DFT results

Q: What does r2SCAN+rVV10 give for H2O2 precursor or gas species adsorbed on hydroxylated anatase TiO2(001), terminal OH site density 4.7/nm² (not dissociated, surface concentration 0.78E14 cm-2) (remark: the real surface's reconstruction is left out)?
A: The E_def(surface) is 0.30 eV, the energy cost of distorting the adsorbate from its free geometry to its adsorbed geometry is 0.03 eV, the adsorbate-surface interaction energy E_int at the adsorbed geometry is -1.10 eV, the E_ads,nl (nonlocal dispersion part of the adsorption energy) is -0.18 eV, the ΔZPE of adsorption is 0.08 eV and the highest normal-mode wavenumber of the adsorbate in the harmonic approximation is 3702 cm-1.

Q: What does r2SCAN+rVV10 give for atomic Cl adsorbed on hydroxylated hexagonal La2O3(0001), with 10.0 OH per nm² (surface coverage 0.83 /nm²) (remark: one of several forms of this termination; the surface is metastable, as it has a lower form)?
A: The E_def(surface) is 1.78 eV, the adsorbate-surface interaction energy E_int at the adsorbed geometry is -4.25 eV, the E_ads,nl (nonlocal dispersion part of the adsorption energy) is -0.15 eV, the ΔZPE of adsorption is 0.02 eV and the highest normal-mode wavenumber of the adsorbate in the harmonic approximation is 185 cm-1.

Task: estimate the r2SCAN+rVV10 result for CF4 adsorbate on the clean (111) surface of rhodium (not dissociated, surface concentration 1.01E14 cm-2).
Answer: E_def(surface) 0.00 eV, energy cost of distorting the adsorbate from its free geometry to its adsorbed geometry 0.00 eV, adsorbate-surface interaction energy E_int at the adsorbed geometry -0.27 eV, E_ads,nl (nonlocal dispersion part of the adsorption energy) -0.20 eV, ΔZPE of adsorption 0.01 eV and highest normal-mode wavenumber of the adsorbate in the harmonic approximation 1244 cm-1

Task: estimate the r2SCAN+rVV10 result for adsorbed ClF3 on the hydroxylated (-111) surface of monoclinic ZrO2, with 4.5 bridging OH groups per nm² (not dissociated, surface concentration 0.75E14 cm-2) (remark: at best metastable, as a reacted form is lower in r2SCAN+rVV10).
Answer: E_def(surface) 0.86 eV, energy cost of distorting the adsorbate from its free geometry to its adsorbed geometry 0.85 eV, adsorbate-surface interaction energy E_int at the adsorbed geometry -3.39 eV, E_ads,nl (nonlocal dispersion part of the adsorption energy) -0.29 eV, ΔZPE of adsorption 0.02 eV and highest normal-mode wavenumber of the adsorbate in the harmonic approximation 579 cm-1

Task: estimate the r2SCAN+rVV10 result for RuCp2 adsorbed on hydroxylated bixbyite In2O3(111), with 3.4 bridging OH per nm² (not dissociated, surface concentration 0.56E14 cm-2).
Answer: E_def(surface) 0.09 eV, energy cost of distorting the adsorbate from its free geometry to its adsorbed geometry 0.01 eV, adsorbate-surface interaction energy E_int at the adsorbed geometry -1.07 eV and E_ads,nl (nonlocal dispersion part of the adsorption energy) -0.53 eV

Task: estimate the r2SCAN+rVV10 result for SiH3Me adsorbed on hydroxylated α-Al2O3(0001), with 15.3 bridging OH per nm² (coverage 0.73 per nm², intact).
Answer: E_def(surface) 0.01 eV, energy cost of distorting the adsorbate from its free geometry to its adsorbed geometry 0.01 eV, adsorbate-surface interaction energy E_int at the adsorbed geometry -0.39 eV and E_ads,nl (nonlocal dispersion part of the adsorption energy) -0.20 eV

Q: What does r2SCAN+rVV10 give for Zr(NMe2)4 adsorbed on amorphous SiO2 with 4.1 Si-CH3 per nm² (not dissociated, surface concentration 0.69E14 cm-2) (remark: one small patch, and a learned potential made the glass)?
A: The E_def(surface) is 0.01 eV, the energy cost of distorting the adsorbate from its free geometry to its adsorbed geometry is 0.03 eV, the adsorbate-surface interaction energy E_int at the adsorbed geometry is -0.85 eV and the E_ads,nl (nonlocal dispersion part of the adsorption energy) is -0.58 eV.

Q: What does r2SCAN+rVV10 give for ZrCl4 adsorbed on monolayer WSe2 (freestanding) (not dissociated, surface concentration 0.66E14 cm-2)?
A: The E_def(surface) is 0.00 eV, the energy cost of distorting the adsorbate from its free geometry to its adsorbed geometry is 0.02 eV, the adsorbate-surface interaction energy E_int at the adsorbed geometry is -0.48 eV, the E_ads,nl (nonlocal dispersion part of the adsorption energy) is -0.35 eV, the ΔZPE of adsorption is 0.01 eV and the highest normal-mode wavenumber of the adsorbate in the harmonic approximation is 419 cm-1.

Task: estimate the r2SCAN+rVV10 result for GaEt3 adsorbed on bare Si(100), with buckled dimers (p(2×2)) (not dissociated, surface concentration 0.85E14 cm-2) (remark: at best metastable, as a reacted form is lower in r2SCAN+rVV10).
Answer: E_def(surface) 0.15 eV, energy cost of distorting the adsorbate from its free geometry to its adsorbed geometry 0.59 eV, adsorbate-surface interaction energy E_int at the adsorbed geometry -2.11 eV and E_ads,nl (nonlocal dispersion part of the adsorption energy) -0.52 eV

Q: What does r2SCAN+rVV10 give for InMe3 adsorbed on Ru(0001), with a quarter layer of O in hcp hollows (2×2) (not dissociated, surface concentration 0.99E14 cm-2) (remark: at best metastable, as a reacted form is lower in r2SCAN+rVV10)?
A: The E_def(surface) is 0.03 eV, the energy cost of distorting the adsorbate from its free geometry to its adsorbed geometry is 0.23 eV, the adsorbate-surface interaction energy E_int at the adsorbed geometry is -1.69 eV and the E_ads,nl (nonlocal dispersion part of the adsorption energy) is -0.68 eV.

Q: What does r2SCAN+rVV10 give for SiMe3(NEt2) adsorbed on β-Si3N4(0001) with 6.0 F and 6.0 NH per nm² (not dissociated, surface concentration 0.67E14 cm-2)?
A: The E_def(surface) is 0.01 eV, the energy cost of distorting the adsorbate from its free geometry to its adsorbed geometry is 0.02 eV, the adsorbate-surface interaction energy E_int at the adsorbed geometry is -0.62 eV and the E_ads,nl (nonlocal dispersion part of the adsorption energy) is -0.46 eV.

Task: estimate the r2SCAN+rVV10 result for HfCp2Me2 adsorbed on bare monoclinic WO3(001) (not dissociated, surface concentration 0.92E14 cm-2) (remark: at best metastable, as a reacted form is lower in r2SCAN+rVV10).
Answer: E_def(surface) 0.21 eV, energy cost of distorting the adsorbate from its free geometry to its adsorbed geometry 0.20 eV, adsorbate-surface interaction energy E_int at the adsorbed geometry -1.52 eV and E_ads,nl (nonlocal dispersion part of the adsorption energy) -0.59 eV

Task: estimate the r2SCAN+rVV10 result for SiH4 adsorbate on the clean (111) surface of aluminum (not dissociated, surface concentration 0.91E14 cm-2).
Answer: E_def(surface) 0.00 eV, energy cost of distorting the adsorbate from its free geometry to its adsorbed geometry 0.00 eV, adsorbate-surface interaction energy E_int at the adsorbed geometry -0.19 eV, E_ads,nl (nonlocal dispersion part of the adsorption energy) -0.12 eV, ΔZPE of adsorption 0.01 eV and highest normal-mode wavenumber of the adsorbate in the harmonic approximation 2227 cm-1

Task: estimate the r2SCAN+rVV10 result for HCHO adsorbed on TiN(111), with a full layer of NH in the places of the next N (coverage 1.08 per nm², intact) (remark: an idealized termination).
Answer: E_def(surface) 0.02 eV, energy cost of distorting the adsorbate from its free geometry to its adsorbed geometry 0.00 eV, adsorbate-surface interaction energy E_int at the adsorbed geometry -0.28 eV, E_ads,nl (nonlocal dispersion part of the adsorption energy) -0.13 eV, ΔZPE of adsorption 0.02 eV and highest normal-mode wavenumber of the adsorbate in the harmonic approximation 2916 cm-1

Q: What does r2SCAN+rVV10 give for Hf(OMe)4 adsorbed on amorphous HfO2 with 6.7 OH per nm² (coverage 0.84 per nm², intact) (remark: one small patch, and a learned potential made the glass)?
A: The E_def(surface) is 2.48 eV, the energy cost of distorting the adsorbate from its free geometry to its adsorbed geometry is 4.15 eV, the adsorbate-surface interaction energy E_int at the adsorbed geometry is -10.16 eV and the E_ads,nl (nonlocal dispersion part of the adsorption energy) is -1.14 eV.

Q: What does r2SCAN+rVV10 give for AlMe2Cl on clean TaC(100) (not dissociated, surface concentration 0.78E14 cm-2)?
A: The E_def(surface) is 0.30 eV, the energy cost of distorting the adsorbate from its free geometry to its adsorbed geometry is 1.00 eV, the adsorbate-surface interaction energy E_int at the adsorbed geometry is -3.73 eV and the E_ads,nl (nonlocal dispersion part of the adsorption energy) is -0.52 eV.

Task: estimate the r2SCAN+rVV10 result for NH3 on the 0.5 ML threefold-O (2×1) precovered W(110) surface (not dissociated, surface concentration 0.88E14 cm-2).
Answer: E_def(surface) 0.26 eV, energy cost of distorting the adsorbate from its free geometry to its adsorbed geometry 0.01 eV, adsorbate-surface interaction energy E_int at the adsorbed geometry -1.47 eV, E_ads,nl (nonlocal dispersion part of the adsorption energy) -0.19 eV, ΔZPE of adsorption 0.13 eV and highest normal-mode wavenumber of the adsorbate in the harmonic approximation 3540 cm-1

Q: What does r2SCAN+rVV10 give for tBuNH2 adsorbed on bare NiSi(010), in the setting Pnma, whose b is the shortest axis (coverage 0.89 per nm², intact) (remark: the thin slab distorts; the surface is metastable, as it has a lower form)?
A: The E_def(surface) is 0.05 eV, the energy cost of distorting the adsorbate from its free geometry to its adsorbed geometry is 0.09 eV, the adsorbate-surface interaction energy E_int at the adsorbed geometry is -1.97 eV and the E_ads,nl (nonlocal dispersion part of the adsorption energy) is -0.43 eV.

Task: estimate the r2SCAN+rVV10 result for HexSH adsorbed on bare θ-TaN(0001), ending in Ta (not dissociated, surface concentration 1.12E14 cm-2) (remark: the surface is metastable, as it has a lower form; at best metastable, as a reacted form is lower in r2SCAN+rVV10).
Answer: E_def(surface) 0.06 eV, energy cost of distorting the adsorbate from its free geometry to its adsorbed geometry 0.10 eV, adsorbate-surface interaction energy E_int at the adsorbed geometry -2.93 eV and E_ads,nl (nonlocal dispersion part of the adsorption energy) -0.66 eV

Q: What does r2SCAN+rVV10 give for HCl adsorbed on Ge(100)-(2×1), with one H on each dimer atom (coverage 0.78 per nm², intact)?
A: The E_def(surface) is 0.01 eV, the energy cost of distorting the adsorbate from its free geometry to its adsorbed geometry is 0.00 eV, the adsorbate-surface interaction energy E_int at the adsorbed geometry is -0.21 eV, the E_ads,nl (nonlocal dispersion part of the adsorption energy) is -0.12 eV, the ΔZPE of adsorption is 0.03 eV and the highest normal-mode wavenumber of the adsorbate in the harmonic approximation is 2755 cm-1.

Task: estimate the r2SCAN+rVV10 result for SiMe3(NHSiMe3) adsorbed on diamond(100)-(2×1), with one H on each dimer atom (coverage 0.99 per nm², intact).
Answer: E_def(surface) 0.00 eV, energy cost of distorting the adsorbate from its free geometry to its adsorbed geometry 0.02 eV, adsorbate-surface interaction energy E_int at the adsorbed geometry -0.56 eV and E_ads,nl (nonlocal dispersion part of the adsorption energy) -0.50 eV

Q: What does r2SCAN+rVV10 give for W(CO)6(ads) on bare β-phase Ga2O3(010) (not dissociated, surface concentration 0.73E14 cm-2) (remark: the surface is metastable, as it has a lower form)?
A: The E_def(surface) is 1.87 eV, the energy cost of distorting the adsorbate from its free geometry to its adsorbed geometry is 1.99 eV, the adsorbate-surface interaction energy E_int at the adsorbed geometry is -5.59 eV and the E_ads,nl (nonlocal dispersion part of the adsorption energy) is -0.65 eV.

Task: estimate the r2SCAN+rVV10 result for AlMe3 adsorbed on fluorinated wurtzite ZnO(10-10), with 11.9 F per nm² (not dissociated, surface concentration 0.75E14 cm-2) (remark: the surface is metastable, as it has a lower form; a bond of the surface opens).
Answer: E_def(surface) 1.75 eV, energy cost of distorting the adsorbate from its free geometry to its adsorbed geometry 1.57 eV, adsorbate-surface interaction energy E_int at the adsorbed geometry -4.96 eV and E_ads,nl (nonlocal dispersion part of the adsorption energy) -0.24 eV

Task: estimate the r2SCAN+rVV10 result for In(CH3)3 adsorbed on the clean AlN(10-10) surface (not dissociated, surface concentration 1.08E14 cm-2) (remark: partly dissociated, with a bond stretched by over 18%; at best metastable, as a reacted form is lower in r2SCAN+rVV10).
Answer: E_def(surface) 1.58 eV, energy cost of distorting the adsorbate from its free geometry to its adsorbed geometry 3.80 eV, adsorbate-surface interaction energy E_int at the adsorbed geometry -7.96 eV and E_ads,nl (nonlocal dispersion part of the adsorption energy) -0.49 eV